Task: estimate the r²SCAN+rVV10 result for the 180° ferroelectric domain wall on (100) in tetragonal BaTiO3 (with a and b clamped to SrTiO3) (remark: this method missed its lab check).
Answer: domain wall width 2ξ from a tanh fit 2.2 Å

Task: estimate the r²SCAN result for the 180° ferroelectric domain wall on (110) in tetragonal KNbO3 (at -1% biaxial strain across the polar axis) (remark: the same calculation in r2SCAN+rVV10 missed its lab check).
Answer: domain wall width 2ξ from a tanh fit 3.0 Å